Calculated properties

amorphous 4:2:3 indium-gallium-zinc oxide, O atom (neighbours Ga at 1.85 Å (which has 4 O), In at 2.14 Å (6 O), In at 2.26 Å (6 O); 2.76 Å from the defect) at an O vacancy with one H 2.8 Å away (charge 0; as H on metal; the missing O was bonded to 2 In and 1 Ga; the metals nearest to the vacant site are Ga at 1.8 Å, Ga at 2.3 Å, In at 2.4 Å, Zn at 2.5 Å and In at 2.9 Å) / r²SCAN (remark: not checked against measurements; a learned potential made the glass; it may ionize in a larger cell; this form is never the stable one in HSE06) / isotropic ¹⁷O hyperfine coupling -39.1 MHz / principal ¹⁷O hyperfine value (smallest in size) -32.3 MHz / principal ¹⁷O hyperfine value (middle in size) -32.8 MHz / principal ¹⁷O hyperfine value (largest in size) -52.1 MHz
amorphous In-Ga-Zn oxide (In:Ga:Zn = 2:1:3), O atom (neighbours Zn at 1.99 Å (which has 4 O), Zn at 2.01 Å (4 O), In at 2.13 Å (6 O), In at 2.24 Å (5 O); 3.48 Å from the defect) at an O vacancy with one H 2.1 Å away (charge 0; as H on metal; the missing O was bonded to 2 In, 1 Ga and 1 Zn; the metals nearest to the vacant site are In at 1.7 Å, In at 1.8 Å, Ga at 2.5 Å, Zn at 2.6 Å and Zn at 3.2 Å) / HSE06 on r2SCAN geometries (remark: not checked against measurements; a learned potential made the glass; this form is never the stable one in HSE06) / isotropic ¹⁷O hyperfine coupling -26.6 MHz / principal ¹⁷O hyperfine value (smallest in size) -17.4 MHz / principal ¹⁷O hyperfine value (middle in size) -17.5 MHz / principal ¹⁷O hyperfine value (largest in size) -44.8 MHz
amorphous 1:4:1 indium-gallium-zinc oxide, O atom (neighbours Ga at 1.86 Å (which has 3 O), Zn at 2.00 Å (4 O), Zn at 2.05 Å (5 O), In at 2.13 Å (5 O); 3.58 Å from the defect) at an O vacancy holding one H (charge 0; as H on metal; the missing O was bonded to 1 In and 2 Ga; nearest metals Ga at 1.7 Å, Ga at 1.9 Å, In at 2.4 Å, Ga at 3.4 Å and Zn at 3.5 Å) / LAK on r2SCAN geometries (remark: not checked against measurements; a learned potential made the glass; it may ionize in a larger cell; this form is never the stable one in HSE06) / isotropic ¹⁷O hyperfine coupling -72.5 MHz / principal ¹⁷O hyperfine value (smallest in size) -63.3 MHz / principal ¹⁷O hyperfine value (middle in size) -63.4 MHz / principal ¹⁷O hyperfine value (largest in size) -90.8 MHz
amorphous 5:1:6 indium-gallium-zinc oxide, O atom (neighbours In at 2.12 Å (which has 4 O), In at 2.26 Å (4 O), In at 2.30 Å (6 O), In at 2.43 Å (6 O); 2.53 Å from the defect) at an O vacancy holding one H (charge 0; as H on metal; the missing O was bonded to 2 In and 2 Zn; nearest metals Zn at 1.9 Å, In at 2.0 Å, In at 2.0 Å, Zn at 2.3 Å and Zn at 3.1 Å) / LAK on r2SCAN geometries (remark: not checked against measurements; a learned potential made the glass; it may ionize in a larger cell; this form is never the stable one in HSE06) / isotropic ¹⁷O hyperfine coupling -39.1 MHz / principal ¹⁷O hyperfine value (smallest in size) -29.3 MHz / principal ¹⁷O hyperfine value (middle in size) -29.6 MHz / principal ¹⁷O hyperfine value (largest in size) -58.3 MHz
amorphous Ga-Zn-O with Ga:Zn = 1:2, O atom (neighbours Ga at 1.81 Å (which has 4 O), Zn at 1.91 Å (3 O), Zn at 1.93 Å (4 O); 3.91 Å from the defect) at an O vacancy holding one H (charge 0; as H on metal; the missing O was bonded to 1 Ga and 3 Zn; nearest metals Ga at 2.0 Å, Zn at 2.0 Å, Zn at 2.3 Å, Zn at 2.4 Å and Ga at 3.6 Å) / r²SCAN (remark: not checked against measurements; a learned potential made the glass; this form is never the stable one in HSE06) / isotropic ¹⁷O hyperfine coupling -35.6 MHz / principal ¹⁷O hyperfine value (smallest in size) -28.2 MHz / principal ¹⁷O hyperfine value (middle in size) -28.5 MHz / principal ¹⁷O hyperfine value (largest in size) -50.2 MHz
amorphous In-Ga-O with In:Ga = 2:1, O atom (neighbours In at 2.07 Å (which has 5 O), In at 2.15 Å (6 O), In at 2.33 Å (7 O), In at 2.38 Å (7 O); 3.71 Å from the defect) at an O vacancy holding one H (charge 0; as H on metal; the missing O was bonded to 2 In and 2 Ga; nearest metals In at 1.8 Å, Ga at 2.1 Å, In at 2.5 Å, Ga at 2.9 Å and In at 3.0 Å) / r²SCAN (remark: not checked against measurements; a learned potential made the glass; it may ionize in a larger cell; this form is never the stable one in HSE06) / isotropic ¹⁷O hyperfine coupling -27.0 MHz / principal ¹⁷O hyperfine value (smallest in size) -18.0 MHz / principal ¹⁷O hyperfine value (middle in size) -18.1 MHz / principal ¹⁷O hyperfine value (largest in size) -44.8 MHz